Q: What does TM give for neutral C in an interstitial position in SrRh$_6$As$_4$ (strontium rhodium arsenide) in P-6m2, No. 187 (33-atom cell, from the pure elements) (remark: doubtful: it includes the strain energy of another functional's geometry)?
A: The formation energy is 3.4 eV.

Task: estimate the HSE06 result for a neutral vacancy on the Ta sublattice in anatase-type NOTa (30-atom cell).
Answer: calculated widest gap near the Fermi level 1.877 eV, calculated gap between filled and empty levels 1.877 eV, net spin moment of the cell 3 μB and largest spin moment on one atom 1.512 μB
Experiment gives undoped NOTa (P21/c) a band gap of 2.5 eV (approximate value).

Task: estimate the r2SCAN result for a Cd-for-Pd substitution (8-fold site) in intermetallic Pd$_4$CuIn$_3$ in P4/mmm, No. 123 (1 in 16).
Answer: density of states within about 0.4 eV of the Fermi level 0.320 states/eV per atom

Task: estimate the HSEsol result for lanthanum zirconate in Fd-3m, No. 227.
Answer: calculated widest gap near the Fermi level 5.573 eV and calculated gap between filled and empty levels 5.573 eV

Q: What does LAK give for a Cd-for-B substitution in cubic boron arsenide in F-43m, No. 216 (1 in 27)?
A: The calculated widest gap near the Fermi level is 1.188 eV and the calculated gap between filled and empty levels is 0.000 eV.
As measured, undoped BAs (cubic, F-43m) has a band gap of 1.81 eV.

Q: What does HSE06 give for a neutral Se vacancy (6-fold site) in a sheet of Bi2SSe2 (35-atom cell, from the pure elements)?
A: The formation energy is 2.0 eV.

Task: estimate the r2SCAN+SOC result for intermetallic Y$_2$Al$_3$ in Cmcm, No. 63 (remark: doubtful: it includes the strain energy of another functional's geometry).
Answer: formation energy -0.5 eV per atom

Task: estimate the r2SCAN result for Mg2GaIn3O8 in R3m.
Answer: volume 12 Å³ per atom